Task: estimate the LAK on r2SCAN geometries result for an In atom (bonded to 4 O; 3.23 Å from the defect) at interstitial H (charge -1; as H on metal; nearest metals Zn at 1.8 Å, Zn at 2.0 Å, Ga at 2.0 Å, Ga at 2.8 Å and Zn at 3.1 Å) in amorphous InGaZnO₄ cooled from the melt at 3 K/ps (remark: such values missed their lab check, which had only other elements; a learned potential made the glass; usually not the lowest form at this charge).
Answer: quadrupole coupling C_Q of ¹¹⁵In -408 MHz

Task: estimate the r2SCAN+rVV10 result for Cr-doped, O-deficient tetragonal Hf₀.₅Zr₀.₅O₂ (P42/nmc) with Cr on 18.8% of cation sites and compensating vacancies on 4.69% of O sites (stress-free, one quasi-random Hf13Zr13Cr6O61 cell) (remark: the tetragonal cell is distorted, and is tetragonal only on average).
Answer: volume per cation site 32.85 Å³ and net spin moment of the cell (from a start with parallel spins) 18 μB

Q: What does HSE06 on r2SCAN geometries give for a Zn atom (bonded to 4 O and 1 H; to 4 O without the defect; 2.12 Å from the defect) at interstitial H (charge -1; as H on metal; nearest metals Zn at 1.6 Å, Zn at 1.9 Å, Zn at 2.1 Å, Zn at 2.3 Å and Zn at 3.0 Å) in amorphous 2:1:3 indium-gallium-zinc oxide (remark: such values missed their lab check; a learned potential made the glass; usually not the lowest form at this charge)?
A: The quadrupole coupling C_Q of ⁶⁷Zn is 32.9 MHz.

Q: What does DFT-HSE06 give for titanium substituting for gallium (Ti_Ga) in gallium arsenide (net spin 1 μB at charge 0 and 2 μB at charge -1)?
A: The mass-weighted displacement ΔQ between the charge states (0/-1) is 1.28 amu^½ Å and the largest displacement of an atom between the charge states (0/-1) is 0.04 Å.

Task: estimate the PBE0-D3(BJ)//ωB97X-D3(BJ) result for dissociative electron ionisation of isolated ZnH(NH₂) (products: ZnH, NH₂⁺, 2 e⁻) (remark: not checked against measurements).
Answer: thermochemical threshold energy at 0 K 14.57 eV

Task: estimate the rev-vdW-DF2 result for the reaction OH* → H* + O* on Si-terminated tetragonal MoSi2(112) precovered with 14.5 O per nm² (1.24 nm² cell) (remark: this method missed its lab check on clean surfaces' barriers; the surface itself rearranges; the layer has a lower arrangement that the search missed; counts from the reactant's rearranged layer; the top may be too high, as its layer is in a higher form than the reactant's; may include a further rebuilding of the surface).
Answer: reverse activation barrier from the separately adsorbed products 1.54 eV

Q: What does DFT-HSE06 give for self-trapped holes (a peroxide at charge +2) in amorphous Ga-Zn oxide (Ga:Zn = 1:2) (on atoms within a few Å of an O site at the top of the valence band, originally bonded to Zn at 1.81 Å, Zn at 1.89 Å, Zn at 1.89 Å, Fermi level at the conduction band minimum, against the perfect film) (remark: a learned potential made the glass; not checked against measurements, and a related check on crystals missed; one site in one model)?
A: The formation energy (charge +2) is 4.03 eV.

Q: What does PBE0-D3(BJ) give for the gas-phase reaction GaH2Ph → GaH2 + Ph (remark: not checked against measurements)?
A: The bond dissociation enthalpy at 298 K is 352.4 kJ/mol and the reaction entropy at 298 K and 1 bar is 166 J/(mol K).

Task: estimate the PBEsol on HSE06 geometries result for interstitial N in alpha-Al2O3 (R-3c) (charge +2, spin 1/2, about C1 symmetry, nucleus: O with 1 N at 1.33 Å and 3 Al at 1.90 to 2.13 Å, 1.33 Å from the atom with the most spin) (remark: a lower, rearranged state exists).
Answer: isotropic ¹⁷O hyperfine coupling a -3.75 MHz, axial ¹⁷O hyperfine coupling b (A∥ = a + 2b) -20.3 MHz, quadrupole coupling eQVzz/h of ¹⁷O -10.4 MHz and net spin on the atom (in its Voronoi cell) 0.106 electrons

Q: What does r2SCAN+rVV10 give for a Mg atom (bonded to 6 C, and to 2 O of the surface) of intact adsorbed MgCp2 on a-SiO₂ with OH coverage of 4.1 nm⁻² (coverage 0.69 per nm²) (remark: one small patch, and a learned potential made the glass; the surface is metastable, as it has a lower form; partly dissociated, with a bond stretched by over 18%)?
A: The shortest bond length Mg-C is 2.36 Å, the longest bond length Mg-C is 2.40 Å, the shortest bond length Mg-O (to the surface) is 2.04 Å, the longest bond length Mg-O (to the surface) is 2.10 Å and the height above the adsorbate-free surface's top heavy atom is 0.4 Å.

Q: What does r2SCAN+rVV10//rev-vdW-DF2 give for loss of one H atom from adsorbed SiH₃N(CH₃)₂ to the surface, forming SiH₂N(CH₃)₂* and H*, on Si-terminated CoSi₂(111) (remark: not checked against measurements)?
A: The reaction energy (each species adsorbed separately) is -1.39 eV.

Q: What does RPBE//r2SCAN+rVV10 give for the reaction Hf(C2H5)4* → Hf vacancy + Hf(C2H5)4(g) at a top Hf atom (originally bonded to 5 F and 1 O) on am-HfO₂ with 6.7 F per nm² of surface (1.19 nm² cell) (remark: not checked against measurements; a state may be metastable; one patch of a glass that a learned potential made; the surface is metastable, as it has a lower form)?
A: The desorption energy of the etch product is -0.90 eV.